Computed values

Crystal	System	Functional	Remark	Result
ZnO (space group P63mc) doped with 2.6×10²¹ cm⁻³ As (6.25% of the Zn sublattice)	neutral dopants in periodic images, cell of undoped host at r2SCAN, C_s, no SOC	HSE06 on r2SCAN geometries	not checked against measurements	E_v(doped) − E_v(undoped) for the lowest sublevel of the split edge -0.067 eV; share of the valence-band-edge spectral weight in the lowest split level 21 %; ΔE on doping of the 2nd-lowest split VBM level -0.011 eV; second-lowest-sublevel spectral weight of the split valence band edge E_v 46 %
2H-CdS (P6₃mc) doped with Al at 6.25% of the Cd sites (1.2×10²¹ Al per cm³)	ordered neutral dopants, r2SCAN+rVV10 lattice parameters of the pristine host, spin-orbit coupling neglected	r2SCAN meta-GGA	not checked against measurements	E_v(doped) − E_v(undoped) for the lowest sublevel of the split edge -0.552 eV; share of the valence-band-edge spectral weight in the lowest split level 8 %; ΔE on doping of the 2nd-lowest split VBM level -0.062 eV; second-lowest-sublevel spectral weight of the split valence band edge E_v 80 %
GaN (space group P63mc) doped with 1.2×10²¹ cm⁻³ As (2.78% of the N sublattice)	neutral dopants in a periodic supercell, undoped r2SCAN lattice parameters, without SOC	TASK on r2SCAN geometries	not checked against measurements; the valence band edge is ill-defined	E_v(doped) − E_v(undoped) for the lowest sublevel of the split edge -0.199 eV; share of the valence-band-edge spectral weight in the lowest split level 60 %; ΔE on doping of the 2nd-lowest split VBM level 0.559 eV; second-lowest-sublevel spectral weight of the split valence band edge E_v 35 %
ZnSe (F-43m) with As on 1.56% of the Se sites (3.4×10²⁰ cm⁻³)	periodic array of neutral dopants, at the undoped r2SCAN lattice, no spin-orbit coupling	TASK on r2SCAN geometries	not checked against measurements; its carriers are neither clearly free nor bound; the valence band edge is ill-defined	shift of the lowest minority-spin VBM-derived level upon doping -0.162 eV; spectral weight of the lowest VBM-derived level (minority spin) 39 %; shift due to doping of the second-lowest minority-spin level arising from the splitting of the valence band maximum (VBM) 0.187 eV; spectral weight of the second-lowest VBM-derived level (minority spin) 60 %
InAlP2 (P-4m2) with Si on 3.12% of the P sites (6.8×10²⁰ cm⁻³)	ordered alloy, periodic array of neutral dopants, at the undoped r2SCAN lattice, no spin-orbit coupling	r2SCAN meta-GGA	not checked against measurements; its carriers are neither clearly free nor bound; the valence band edge is ill-defined	shift of the lowest minority-spin VBM-derived level upon doping -0.254 eV; spectral weight of the lowest VBM-derived level (minority spin) 22 %; shift due to doping of the second-lowest minority-spin level arising from the splitting of the valence band maximum (VBM) 0.101 eV; spectral weight of the second-lowest VBM-derived level (minority spin) 46 %; doping shift of the third-lowest component of the split valence band edge, minority spin 0.437 eV; minority-spin spectral-weight fraction of the third-lowest VBM-derived level 27 %
4H-SiC (space group P6₃mc) with 0.781% of the C atoms replaced by Bi (3.8×10²⁰ cm⁻³)	periodic neutral impurity centers of 3m symmetry, hexagonal site with a first shell of 4 Si, pristine r2SCAN lattice vectors, non-SOC calculation	r2SCAN meta-GGA	not checked against measurements; another form is close in energy, and other methods may prefer it; its carriers are neither clearly free nor bound	doping-induced shift of the lowest level of the split valence band edge (majority spin) -0.057 eV; spectral weight, lowest split VBM level (majority spin) 76 %; ΔE on doping, 2nd-lowest split VBM level (majority spin) 0.502 eV; spectral weight of the second-lowest-energy component of the split valence band maximum in the majority-spin channel 16 %
GaN (P63mc) with P on 2.78% of the N sites (1.2×10²¹ cm⁻³)	periodic array of neutral dopants, at the undoped r2SCAN lattice, no spin-orbit coupling	HSE06 on r2SCAN geometries	not checked against measurements; the valence band edge is ill-defined	E_v(doped) − E_v(undoped) for the lowest sublevel of the split edge -0.233 eV; share of the valence-band-edge spectral weight in the lowest split level 49 %; ΔE on doping of the 2nd-lowest split VBM level 0.379 eV; second-lowest-sublevel spectral weight of the split valence band edge E_v 47 %
Be-doped Si (Fd-3m, 7.7×10²⁰ cm⁻³, 1.56 at.% substitutional Be)	neutral dopants in a periodic supercell, undoped r2SCAN lattice parameters, without SOC	HSE06 on r2SCAN geometries	not checked against measurements	E_v(doped) − E_v(undoped) for the lowest sublevel of the split edge -0.682 eV; share of the valence-band-edge spectral weight in the lowest split level 9 %; ΔE on doping of the 2nd-lowest split VBM level 0.263 eV; second-lowest-sublevel spectral weight of the split valence band edge E_v 90 %
As-substituted ZnSe (F-43m, Se-site dopant fraction 6.25%, dopant concentration 1.4×10²¹ cm⁻³)	neutral dopants in a periodic supercell, undoped r2SCAN lattice parameters, without SOC	r2SCAN meta-GGA	not checked against measurements	E_v(doped) − E_v(undoped) for the lowest sublevel of the split edge -0.475 eV; share of the valence-band-edge spectral weight in the lowest split level 17 %; ΔE on doping of the 2nd-lowest split VBM level 0.284 eV; second-lowest-sublevel spectral weight of the split valence band edge E_v 81 %